DFT results

Compound & Space group & Case & Theory & Remark & Result & measured \\
\hline
ordered CaAs$_{0.25}$P$_{2.75}$ & P1, #1 & biaxial ε$_∥$ = -2%, (100) plane & MACE-MPA-0 (machine-learned potential) & - & cell volume per atom 22 Å³/atom & - \\
CsAgSn$_2$O$_3$ & C2, #5 & - & TM & - & directionally averaged hole effective mass (harmonic mean) 0.757 m₀ & - \\
GaAl3N4 & P3m1 & +0.75% uniaxial strain along [0001] & PBEsol on HSE06 bands with spin–orbit coupling & - & direction-averaged μ$_e$ at room temperature 942.0 cm² V⁻¹ s⁻¹; μ$_n$ (∥ stress, 300 K) 772.8 cm² V⁻¹ s⁻¹; μ$_n$ (⊥ stress, avg., 300 K) 1027 cm² V⁻¹ s⁻¹; orientation-averaged mobility of holes at room temperature 26.07 cm² V⁻¹ s⁻¹; hole mobility along the stress direction at room temperature 0.303 cm² V⁻¹ s⁻¹; mean transverse hole mobility μ$_h$ (⊥ loading axis, T = 300 K) 38.96 cm² V⁻¹ s⁻¹ & Al0.75Ga0.25N (alloy, P63mc): electron mobility 24 cm²/(V s) (film, 7.3e+18 carriers per cm³, n-type, Si-doped) \\
YTi$_2$N$_3$ & I4/mmm, #139 & at a pressure of 3 GPa & r²SCAN & without LO-TO splitting & maximum zone-center phonon frequency (no LO-TO splitting) 617 cm-1 & - \\
Pd5Au2Cu & I4/mmm & - & HSE06 & - & cell volume per atom 15 Å³/atom & - \\
Au$_4$Cu & I4/mmm, #139 & - & EAM (force field) & - & Voigt–Reuss–Hill shear modulus 31.95 GPa; E$_{Hill}$ 89.67 GPa; ν$_{VRH}$ 0.403; longitudinal sound velocity v$_l$ (polycrystalline) 3.333 km s⁻¹; transverse wave speed c$_T$ in a polycrystalline solid 1.343 km s⁻¹; Debye temperature Θ$_D$ from the average sound velocity 179.9 K & - \\
Sc$_2$PBi & P6$_3$/mmc, #194 & - & HSE06 & - & lowest ω$_{opt}$(Γ) (< 0 if imaginary) 60.26 cm-1 & - \\
Ag$_2$PbCdCl$_6$ & R3, #146 & - & HSE06 & without LO-TO splitting & maximum zone-center phonon frequency (no LO-TO splitting) 242 cm-1 & - \\
VCo3Al2 & P4/mmm & - & PBEsol & without LO-TO splitting & maximum zone-center phonon frequency (no LO-TO splitting) 372 cm-1 & - \\
TiSnS2Te2 & P3m1 & - & HSE06+D3(BJ) & - & cell volume per atom 23 Å³/atom & - \\
LaPdGe2Si & I4mm & - & rev-vdW-DF2 & - & cell volume per atom 20 Å³/atom & - \\
BaCu$_2$S$_2$ & I4$_1$/amd, #141 & - & PBEsol & without LO-TO splitting & maximum zone-center phonon frequency (no LO-TO splitting) 400 cm-1 & - \\
Ca$_4$AsSe$_2$Cl & I4/mmm, #139 & - & LDA & - & c$_{44}$ 26.93 GPa; Γ-point frequency of the computational cell's topmost phonon branch 229.9 cm-1; ν$_{VRH}$ 0.220; longitudinal sound velocity v$_l$ (polycrystalline) 5.169 km s⁻¹; transverse wave speed c$_T$ in a polycrystalline solid 3.097 km s⁻¹; Debye temperature Θ$_D$ from the average sound velocity 351.4 K & - \\
GaAlPN & Pmm2, #25 & - & r²SCAN & - & cell volume per atom 15 Å³/atom & - \\
Eu4SSe2Te & Cmmm & - & r²SCAN & - & lowest ω$_{opt}$(Γ) (< 0 if imaginary) 59.15 cm-1 & - \\
La$_4$Ni$_3$PtBi$_4$ & P$\bar{4}$3m, #215 & - & MACE-MPA-0 (machine-learned potential) & - & transverse wave speed c$_T$ in a polycrystalline solid 2.062 km s⁻¹; Debye temperature Θ$_D$ from the average sound velocity 231.3 K & - \\